When monoclinic zinc iodate [P2_1] is calculated with a search for surface states (r²SCAN), the calculated extent of unoccupied surface states into the band gap is 0.00 eV, the calculated energy by which filled surface states extend into the bandgap is 0.02 eV and the calculated total in-gap energy width of surface states is 0.02 eV.

When rhombohedral Ca2Sn3O8 (calcium tin oxide) [R-3m] is calculated with HSE06, the calculated lowest direct bandgap is 4.35 eV, the density is 5.19 g/cc and the ΔE vs. competing phases is 9 meV atom⁻¹.

When LiSiBO4 [I-4] is calculated with a fit to the RPA's screening (on r²SCAN's bands), the range-separation parameter is 1.47 Å⁻¹.

We ran r²SCAN+rVV10 on tetragonal P1 S1 Y2 [I4_1/amd] (non-spin-polarized) and found that its density is 4.58 g/cc, its cohesive energy is 6.00 eV/atom and its density of states at the Fermi level is 0.288 per eV per atom.

We ran r²SCAN on the (11-20) surface of NaBa3SbO6 [R-3c] and found that its surface energy σ is 0.8 J m⁻².

When orthorhombic SrNb2O4 (strontium niobium oxide) [Pbcm] is calculated with r²SCAN+rVV10, the enthalpy of formation is -2.9 eV/atom.

We ran r²SCAN on the (010) face of orthorhombic CsYCdTe3 (cesium yttrium cadmium telluride) [Cmcm] and found that its surface energy σ is 0.2 J m⁻².

We ran HSE06 on cubic As1 Ba2 Ho1 O6 [Fm-3m] (remark: 4f levels left out) and found that its calculated band gap is 5.3 eV.

When interstitial S in Sc4HfN4 [R-3m] is calculated with r²SCAN, the binding energy (BE) of one additional S atom is 3.97 eV, the volume occupied by a single inserted S atom is 12.2 Å³ and the total magnetic moment of the cell with one extra S atom relative to the pristine cell is 0.00 μ_B.

When monoclinic Cl1 Mo1 O4 Sm1 [C2/m] is calculated with r²SCAN+rVV10 (remark: 4f moments left out), the magnetic moment per atom is 0.0 μ_B/atom.

When LaY7Ni4F32 [Cm] is calculated with r²SCAN+U (remark: the magnetic order is undecided), the maximum local magnetic moment is 1.74 μ_B, the μ_0M is 0.00 T and the lowest energy among non-FM spin configurations, referenced to FM is 0.0 meV per magnetic atom.

When rhombohedral Sr3SmRhO6 (strontium samarium rhodium oxide) [R-3c] is calculated with r²SCAN, the ion-clamped dielectric constant (r²SCAN) is 4.51.

We ran r²SCAN on the point defect v_C (q = 0) in orthorhombic TiTa2C3 (titanium tantalum carbide) [Immm] and found that its vacancy-induced Δμ_tot is 0.00 μ_B.

We ran r²SCAN on the (010) face of orthorhombic Al2 Ge1 N4 Zn1 [Pmn2_1] (remark: about 0.6 eV less on a face of like energy) and found that its VBM depth below vacuum (semi-local functional) is 6.40 eV and its semi-local DFT electron affinity (EA) is 2.84 eV.

We ran r²SCAN+rVV10 on CuCd2InS4 [I-4] and found that its bulk elastic modulus is 70 GPa.

We ran HSE06 on triclinic Be31PdO32 (beryllium palladium oxide) [P1] and found that its calculated band gap is 2.9 eV.